Calculated properties

monoclinic Al3Ca2Cu2 (C2/m)
functional: r²SCAN
calculated energy band gap: 0.00 eV

tetragonal CoNiSe2 (P-4m2)
functional: r2SCAN+rVV10
calculated energy band gap: 0.00 eV

orthorhombic Ir2Ni5Zn (Fmm2)
functional: HSE
calculated energy band gap: 0.00 eV

Fe3Ir2Pt (P4/mmm)
functional: HSE
calculated energy band gap: 0.00 eV